Simulation summary

hexagonal intermetallic Ag3Zn3In in P6_3/m, #176 / DFT-r2SCAN / plasma energy 7.10 eV / RMS Fermi velocity 11.2 ×10⁵ m/s / ρ_0 × λ 11.5 ×10⁻¹⁶ Ω m² / plasma frequency along the direction where it is lowest 6.91 eV / largest principal plasma frequency 7.47 eV / product of bulk resistivity and mean free path (ρ_0λ) along the optimal axis 10.6 ×10⁻¹⁶ Ω m²
Ti2IrPd2PtAl2 in P-4m2 / DFT-r2SCAN / plasma energy 3.78 eV / RMS Fermi velocity 3.32 ×10⁵ m/s / ρ_0 × λ 11.9 ×10⁻¹⁶ Ω m² / plasma frequency along the direction where it is lowest 3.48 eV / largest principal plasma frequency 3.91 eV / product of bulk resistivity and mean free path (ρ_0λ) along the optimal axis 11.4 ×10⁻¹⁶ Ω m²
monoclinic MnO8Pb2Sb in C2/m, #12 / DFT-r2SCAN / plasma energy 1.05 eV / RMS Fermi velocity 2.48 ×10⁵ m/s / ρ_0 × λ 159 ×10⁻¹⁶ Ω m² / plasma frequency along the direction where it is lowest 0.97 eV / largest principal plasma frequency 1.14 eV / product of bulk resistivity and mean free path (ρ_0λ) along the optimal axis 109 ×10⁻¹⁶ Ω m²
WMoB in Fmmm / DFT-r2SCAN / plasma energy 5.84 eV / RMS Fermi velocity 5.18 ×10⁵ m/s / ρ_0 × λ 8.12 ×10⁻¹⁶ Ω m² / plasma frequency along the direction where it is lowest 5.50 eV / largest principal plasma frequency 6.32 eV / product of bulk resistivity and mean free path (ρ_0λ) along the optimal axis 7.00 ×10⁻¹⁶ Ω m²
Ba2SrOsO6 in I4/m / DFT-r2SCAN / plasma energy 0.96 eV / RMS Fermi velocity 1.09 ×10⁵ m/s / ρ_0 × λ 78.5 ×10⁻¹⁶ Ω m² / plasma frequency along the direction where it is lowest 0.29 eV / largest principal plasma frequency 1.15 eV / product of bulk resistivity and mean free path (ρ_0λ) along the optimal axis 56.8 ×10⁻¹⁶ Ω m²
Bi3Se4 in R-3m / r2SCAN+rVV10 / plasma energy 3.10 eV / RMS Fermi velocity 5.40 ×10⁵ m/s / ρ_0 × λ 30.4 ×10⁻¹⁶ Ω m² / plasma frequency along the direction where it is lowest 1.83 eV / largest principal plasma frequency 3.57 eV / product of bulk resistivity and mean free path (ρ_0λ) along the optimal axis 24.7 ×10⁻¹⁶ Ω m²
orthorhombic intermetallic Y2Pd3Sn5 in Cmc2_1, #36 / DFT-r2SCAN / plasma energy 2.25 eV / RMS Fermi velocity 3.09 ×10⁵ m/s / ρ_0 × λ 34.9 ×10⁻¹⁶ Ω m² / plasma frequency along the direction where it is lowest 1.56 eV / largest principal plasma frequency 2.64 eV / product of bulk resistivity and mean free path (ρ_0λ) along the optimal axis 28.1 ×10⁻¹⁶ Ω m²
Y2C electride in R-3m / r2SCAN+rVV10 / plasma energy 2.49 eV / RMS Fermi velocity 3.65 ×10⁵ m/s / ρ_0 × λ 29.3 ×10⁻¹⁶ Ω m² / plasma frequency along the direction where it is lowest 1.70 eV / largest principal plasma frequency 2.80 eV / product of bulk resistivity and mean free path (ρ_0λ) along the optimal axis 23.0 ×10⁻¹⁶ Ω m²